| formula | space group | system | method | result |
|---|---|---|---|---|
| Sr$_{2}$TiNbO$_{6}$ | P4/mmm | - | optB88-vdW | density of states within about 0.2 eV of the Fermi level 0.208 states/eV per atom |
| NiAg$_{2}$In | P3m1 | external pressure of 4 GPa | RPBE | density of states within about 0.2 eV of the Fermi level 0.576 states/eV per atom; mean Fermi velocity 5.274 10⁵ m/s |